Formula & Symmetry & Case & Method & Remark & Substitution energy [eV] \\
\hline
RbNaH₂O₂ & Pm & nitrogen atom occupying an oxygen lattice site (6-fold site), 1/12 substitution & MACE-MPA-0 (machine-learned potential) & - & 4.93 \\
ordered W₀.₅Mo₀.₅Al₅ & P312 & lead atom occupying an aluminum lattice site (site 2 of 5), 1/30 substitution & PET-OMat-S (machine-learned potential) & - & 2.65 \\
Pt₆GaBi & P4/mmm & zinc atom occupying a gallium lattice site, 1/4 substitution & MACE-MPA-0 (machine-learned potential) & - & 0.30 \\
CsCaH₃ & R3̄m & lutetium atom occupying a calcium lattice site, 1 in every 7, with -1% equibiaxial strain parallel to (111) in the ordered crystal's frame & DFT-LDA & - & 0.94 \\
alpha-Si₃N₄ & - & oxygen atom occupying a nitrogen lattice site (site 2 of 4), 1/16 substitution & PBE+D3 & doubtful: it includes the strain energy of another functional's geometry & 1.32 \\
MoGeSi & I4mm & antimony atom occupying a germanium lattice site, 1/9 substitution & PET-OMat-S (machine-learned potential) & - & 1.21 \\
Mg2Cd4Se3Te3 & P3m1 & Ga substituting for Cd (site 2 of 4), 1 in 12 & GGA-PBEsol & - & 0.85 \\
Ge7Si3 & Cm & As substituting for Ge (site 1 of 7), 1 in 21 & SevenNet-l3i5 (machine-learned potential) & - & 0.32 \\
La4Se3S & Pm-3m & N substituting for S, 1 in 4 & r²SCAN & - & 2.62 \\
Ag & Fm-3m & Au substituting for Ag, 1 in 27 & PW91 & doubtful: it includes the strain energy of another functional's geometry & -0.19 \\
HfZrCN & R3m & Mo substituting for Hf, 1 in 7 & PET-MAD-S 1.6 (machine-learned potential) & - & 2.64 \\
MgCuO₂ & P2₁/m & indium atom occupying a copper lattice site (site 2 of 2), 1/8 substitution & r²SCAN & doubtful & -1.95 \\
Hf₃ZrSe₅Te₃ & Pm & iodine atom occupying a selenium lattice site (site 2 of 5), 1/10 substitution & SevenNet-0+D3(BJ) (machine-learned potential) & - & 0.00 \\
Pt5S2Se8 & P1 & V substituting for Pt (site 1 of 5), 1 in 10 & rVV10 & - & -0.40 \\
GaB₂As₃ & P3m1 & carbon atom occupying a boron lattice site (site 1 of 2), 1/8 substitution & DFT-LDA & doubtful: it includes the strain energy of another functional's geometry & 2.84 \\
ordered Mg₀.₅Zn₀.₅Se & R3̄m & bromine atom occupying a selenium lattice site, 1/26 substitution & DFT-LDA & doubtful: it includes the strain energy of another functional's geometry & -0.99 \\
Mg3S2Te & P3m1 & Sb substituting for Mg (next to 1 S and 3 Te), 1 in 12 & r²SCAN+rVV10 & doubtful: it includes the strain energy of another functional's geometry & 3.88 \\
h-ScMnO₃ & - & yttrium atom occupying a scandium lattice site (site 1 of 2), 1/6 substitution & DFT-LDA & doubtful: it includes the strain energy of another functional's geometry & -0.01 \\
PtAs₂ & Pa3̄ & rhodium atom occupying a platinum lattice site, 1/8 substitution & r²SCAN+rVV10 & doubtful: it includes the strain energy of another functional's geometry & 0.35 \\
MoSTe & P-3m1 & P substituting for S, under -0.8% of biaxial strain in the (0001) plane (on the ordered crystal's own axes), 1 in 8 & PBE+D3(BJ) & - & 1.40 \\
TiCuAl₄ & I4/mmm & nickel atom occupying a copper lattice site, 1/4 substitution & DFT-LDA & doubtful: it includes the strain energy of another functional's geometry & -0.48 \\
Y₂PtNiBi₂ & R3m & gold atom occupying a nickel lattice site, 1/4 substitution & GGA-PBE & - & 0.08 \\
ordered AlP₀.₅Sb₀.₅ & Ima2 & silicon atom occupying a phosphorus lattice site (site 2 of 2), 1/8 substitution & GGA-PBE & - & 1.67 \\
orthorhombic PbCl₂ & - & tin atom occupying a lead lattice site, 1/8 substitution & GGA-PBEsol & - & 0.44 \\